First-principles data

DFT (r2SCAN) predicts that TlSc5O8 (C2/m) has a mass per unit volume of 4.83 g/cm3, a ΔE vs. competing phases of 119 meV/atom and a cohesive energy of 6.61 eV/atom.
r²SCAN+rVV10 predicts that Cs6O3Te2 (Pm-3m, #221) has a mass per unit volume of 4.68 g/cm3, a ΔE vs. competing phases of -27 meV/atom and a cohesive energy of 3.12 eV/atom.
DFT (r2SCAN) gives Pb3BiRu4O13 (Cm) a mass per unit volume of 8.80 g/cm3, a cohesive energy of 4.71 eV/atom and a DOS(E_F) of 0.345 per eV per atom.
DFT (r2SCAN) predicts that La8O10F3 (R-3m, #166) has a mass per unit volume of 6.42 g/cm3, a ΔE vs. competing phases of 48 meV/atom, a cohesive energy of 6.76 eV/atom and a DOS(E_F) of 0.19 per eV per atom.
DFT (r2SCAN) gives Ni7Pd2 (Immm, #71) a mass per unit volume of 9.85 g/cm3, a ΔE vs. competing phases of 44 meV/atom, a cohesive energy of 4.49 eV/atom and a DOS(E_F) of 1.01 per eV per atom.
DFT (r2SCAN) gives ReNi2 (Immm, #71) a mass per unit volume of 14.28 g/cm3, a ΔE vs. competing phases of 61 meV/atom, a cohesive energy of 5.61 eV/atom and a DOS(E_F) of 0.42 per eV per atom.
DFT (r2SCAN) predicts that Pd6Sn5Sb (Pmn21, #31) has a mass per unit volume of 9.52 g/cm3, a cohesive energy of 4.11 eV/atom and a DOS(E_F) of 0.307 per eV per atom.
DFT (r2SCAN) gives Ca2MgPt7P3 (I-4m2, #119) a mass per unit volume of 11.88 g/cm3, a ΔE vs. competing phases of -65 meV/atom, a cohesive energy of 5.32 eV/atom and a DOS(E_F) of 0.27 per eV per atom.
DFT (r2SCAN) predicts that Hf3TiC2N2 (R-3m, #166) has a mass per unit volume of 11.44 g/cm3, a ΔE vs. competing phases of 65 meV/atom, a cohesive energy of 7.56 eV/atom and a DOS(E_F) of 0.24 per eV per atom.
r²SCAN+rVV10 gives Pb3Ti2SnO12 (P-1, #2) a mass per unit volume of 7.90 g/cm3, a ΔE vs. competing phases of 10 meV/atom and a cohesive energy of 5.11 eV/atom.
DFT (r2SCAN) gives Zn3W3O8 (P63mc, #186) a mass per unit volume of 7.95 g/cm3, a ΔE vs. competing phases of 74 meV/atom and a cohesive energy of 5.42 eV/atom.
DFT (r2SCAN) predicts that SrPtO3 (R-3, #148) has a mass per unit volume of 7.80 g/cm3, a ΔE vs. competing phases of 113 meV/atom and a cohesive energy of 4.82 eV/atom.
DFT (r2SCAN) gives PrCuO2 (P63/mmc, #194) a mass per unit volume of 5.55 g/cm3 and a ΔE vs. competing phases of 34 meV/atom.
DFT (r2SCAN) gives Hf3S4 (P63/mmc, #194) a mass per unit volume of 8.08 g/cm3, a ΔE vs. competing phases of 115 meV/atom, a cohesive energy of 6.04 eV/atom and a DOS(E_F) of 0.39 per eV per atom.
DFT (r2SCAN) gives Hf3Sn2N2 (R-3m) a mass per unit volume of 11.63 g/cm3, a cohesive energy of 6.13 eV/atom and a DOS(E_F) of 0.216 per eV per atom.
DFT (r2SCAN) gives ScHfCuAl3 (P-3m1, #164) a mass per unit volume of 6.10 g/cm3, a ΔE vs. competing phases of 7 meV/atom, a cohesive energy of 4.68 eV/atom and a DOS(E_F) of 0.45 per eV per atom.